Simulation summary

BaIr2In8 (C2/m, no. 12); r2SCAN; permittivity at 633 nm (ε1) -0.07; permittivity at 633 nm (ε2) 24
Pd6Zn2Bi (C2/m, no. 12); r2SCAN; permittivity at 633 nm (ε1) -11; permittivity at 633 nm (ε2) 20
InSnSb (P3m1, no. 156); r2SCAN+rVV10; permittivity at 633 nm (ε1) -28; permittivity at 633 nm (ε2) 25
Sr2MgGeN (P4/mmm, no. 123); r2SCAN; permittivity at 633 nm (ε1) 7.4; permittivity at 633 nm (ε2) 6.6
Sr2Pd4As3P (P-4m2, no. 115); r2SCAN; permittivity at 633 nm (ε1) -7.4; permittivity at 633 nm (ε2) 8.1
Hf6P2S (C2/m, no. 12); r2SCAN; permittivity at 633 nm (ε1) 1.3; permittivity at 633 nm (ε2) 20
VNi2Pt (I-4m2, no. 119); r2SCAN; permittivity at 633 nm (ε1) 13; permittivity at 633 nm (ε2) 49
Pt9Ga3B4 (P-62c); r2SCAN; permittivity at 633 nm (ε1) 7.3; permittivity at 633 nm (ε2) 18